DFT results

According to rev-vdW-DF2, an adatom of H on free-standing monolayer WSe2 (2H) under 2% biaxial compression (remark: the same atoms are lower as another defect; not checked against measurements) has a formation energy when neutral (from H2 gas) of 1.95 eV.